First-principles data

Q: What does CCSD(T)//PBE0-D3(BJ) give for the gas-phase reaction AlMe2(NHEt) → AlHMe2 + HN=CHMe (remark: not checked against measurements; the saddle lies below the separated products)?
A: The H_TS − H_reactants at 298 K, single step is 150.1 kJ/mol.